LDA run on La8As3Se5 in R-3m, neutral Se vacancy (site 1 of 3), 32-atom cell, from the pure elements (remark: doubtful: it includes the strain energy of another functional's geometry) finished: formation enthalpy = 4.84 eV
PET-OMat-S (machine-learned potential) run on VCo2Ga3 in P4/mmm, neutral Co-on-V antisite, 24-atom cell, from the pure elements finished: formation enthalpy = 0.31 eV
LDA run on monoclinic Se5Y6Zn in C2/m, No. 12, neutral missing selenium atom (site 3 of 3), 36-atom host supercell, chemical potentials taken from the elemental phases (remark: doubtful: it includes the strain energy of another functional's geometry) finished: formation enthalpy = 4.66 eV
r2SCAN+SOC run on triclinic PbSSnTe in P-1, No. 2, neutral hydrogen interstitial defect, 32-atom host supercell, chemical potentials taken from the elemental phases (remark: doubtful: it includes the strain energy of another functional's geometry) finished: formation enthalpy = 0.84 eV
HSE06 run on tetragonal Co3Fe2 in I4/mmm, No. 139, neutral missing iron atom, supercell size: 25 atoms, chemical potential limit: Fe-rich (remark: doubtful: it includes the strain energy of another functional's geometry) finished: formation enthalpy = 2.99 eV
PBEsol run on tetragonal AgCCa2Ni in P4/mmm, No. 123, neutral missing calcium atom, 30-atom host supercell, chemical potentials taken from the elemental phases finished: formation enthalpy = 2.81 eV
rMS-RPBEl run on Au3Ag2In4 in P3m1, neutral Ag-on-Au antisite (next to 1 Ag and 7 In), 36-atom cell, from the pure elements (remark: doubtful: it includes the strain energy of another functional's geometry) finished: formation enthalpy = 0.73 eV
TM run on Pt5Pd2Zn in C2/m, neutral Pt vacancy (next to 4 Pd, 6 Pt and 2 Zn), 32-atom cell, from the pure elements (remark: doubtful: it includes the strain energy of another functional's geometry) finished: formation enthalpy = 2.09 eV
PET-OMat-S+D3(BJ) (machine-learned potential) run on tetragonal BC4CsN4 in I4_1/a, No. 88, neutral missing cesium atom, 40-atom host supercell, chemical potentials taken from the elemental phases finished: formation enthalpy = 4.27 eV
HSE06 run on tetragonal CN7Zr8 in P4/mmm, No. 123, neutral missing nitrogen atom (site 1 of 4), 32-atom host supercell, chemical potentials taken from the elemental phases (remark: doubtful: it includes the strain energy of another functional's geometry) finished: formation enthalpy = 3.48 eV
SevenNet-l3i5 (machine-learned potential) run on Fe2CoSnN in P4/mmm, neutral Fe vacancy, 30-atom cell, from the pure elements finished: formation enthalpy = 0.41 eV
LDA run on CaMg2MnSe4 in Fmmm, neutral Mg vacancy, 32-atom cell, from the pure elements (remark: doubtful: it includes the strain energy of another functional's geometry) finished: formation enthalpy = 2.76 eV
BEEF-vdW run on tetragonal CoPTa4 in P4/mcc, No. 124, neutral hydrogen interstitial defect, 24-atom host supercell, chemical potentials taken from the elemental phases (remark: doubtful: it includes the strain energy of another functional's geometry) finished: formation enthalpy = 0.29 eV
PET-MAD-S 1.6 (machine-learned potential) run on Ba3Ti2S7 in I4/mmm, neutral Ba vacancy (12-fold site), 24-atom cell, from the pure elements (remark: doubtful: the cell's symmetry or starting geometry may have kept it from a lower structure) finished: formation enthalpy = 7.44 eV
MACE-MPA-0 (machine-learned potential) run on trigonal LaNO2Sc2 in P-3m1, No. 164, neutral missing lanthanum atom, 54-atom host supercell, chemical potentials taken from the elemental phases finished: formation enthalpy = 0.51 eV
PBEsol run on tetragonal AlCrPt2 in P4/mmm, No. 123, neutral chromium-on-platinum antisite defect, 32-atom host supercell, chemical potentials taken from the elemental phases (remark: doubtful) finished: formation enthalpy = 0.98 eV
HSE06 run on monoclinic Mn2S6Ta in C2/m, No. 12, neutral hydrogen interstitial defect, 27-atom host supercell, chemical potentials taken from the elemental phases (remark: doubtful: it includes the strain energy of another functional's geometry) finished: formation enthalpy = 0.60 eV
PBEsol run on triclinic Ga5InSb6 in P1, No. 1, neutral missing antimony atom (site 2 of 6), 24-atom host supercell, chemical potentials taken from the elemental phases (remark: doubtful) finished: formation enthalpy = 2.13 eV
TM run on orthorhombic FeNi5Pt2 in Cmmm, No. 65, neutral missing nickel atom (site 3 of 3), 32-atom host supercell, chemical potentials taken from the elemental phases (remark: doubtful: it includes the strain energy of another functional's geometry) finished: formation enthalpy = 1.42 eV
vdW-DF3-opt2 run on trigonal SSe7Ta2W2 in P3m1, No. 156, neutral missing tantalum atom (site 1 of 2), 48-atom host supercell, chemical potentials taken from the elemental phases (remark: doubtful: it includes the strain energy of another functional's geometry) finished: formation enthalpy = 3.67 eV
HSE06 run on monoclinic BaO4SiSr in P2_1/m, No. 11, neutral missing oxygen atom (site 1 of 3), 28-atom host supercell, chemical potentials taken from the elemental phases (remark: doubtful: it includes the strain energy of another functional's geometry) finished: formation enthalpy = 5.90 eV
SOGGA run on Ta5BGe3 in P63/mcm, neutral Ta vacancy (17-fold site), 36-atom cell, from the pure elements (remark: doubtful: it includes the strain energy of another functional's geometry) finished: formation enthalpy = 2.66 eV
r2SCAN+SOC run on tetragonal Au2BaSbSn in I-4m2, No. 119, neutral missing antimony atom, 25-atom host supercell, chemical potentials taken from the elemental phases (remark: doubtful: it includes the strain energy of another functional's geometry) finished: formation enthalpy = 0.88 eV
N12 run on tetragonal Ca2Cu4Si3Zn in P-4m2, No. 115, neutral zinc-on-copper antisite defect (site 2 of 3), 30-atom host supercell, chemical potentials taken from the elemental phases (remark: doubtful: it includes the strain energy of another functional's geometry) finished: formation enthalpy = 0.01 eV
WC run on monoclinic ordered Hf0.25Ti0.75O2 in Cm, No. 8, neutral missing oxygen atom (site 5 of 8), 36-atom host supercell, chemical potentials taken from the elemental phases (remark: doubtful: it includes the strain energy of another functional's geometry) finished: formation enthalpy = 6.16 eV
r2SCAN run on trigonal N4Nb2TiZr in P3m1, No. 156, neutral missing nitrogen atom (next to 3 Nb and 3 Zr), 32-atom host supercell, chemical potentials taken from the elemental phases finished: formation enthalpy = 3.40 eV
r2SCAN run on orthorhombic AlAs4Ga2In in Pmm2, No. 25, neutral missing gallium atom (site 3 of 3), 32-atom host supercell, chemical potentials taken from the elemental phases finished: formation enthalpy = 3.80 eV
r2SCAN run on rhombohedral Fe4Ga2Ni in R-3m, No. 166, neutral nickel-on-iron antisite defect (next to 7 Fe, 4 Ga and 3 Ni), 28-atom host supercell, chemical potentials taken from the elemental phases finished: formation enthalpy = -0.30 eV
PET-OMat-S (machine-learned potential) run on Na3Ca2BiO6 in Fddd, neutral Ca interstitial, 24-atom cell, from the pure elements finished: formation enthalpy = -2.02 eV
MACE-MPA-0 (machine-learned potential) run on TiTaCo4Pt2 in Pmm2, neutral Co-on-Pt antisite (next to 6 Co, 2 Pt and 4 Ta), 32-atom cell, from the pure elements finished: formation enthalpy = 0.66 eV
PET-OMat-S (machine-learned potential) run on W3MoS2Se6 in P-6m2, neutral S interstitial, 36-atom cell, from the pure elements (remark: doubtful: it includes the strain energy of another functional's geometry) finished: formation enthalpy = 1.94 eV
MACE-MPA-0 (machine-learned potential) run on hexagonal Ge3Lu5O in P6_3/mcm, No. 193, neutral missing oxygen atom, 36-atom host supercell, chemical potentials taken from the elemental phases finished: formation enthalpy = 6.29 eV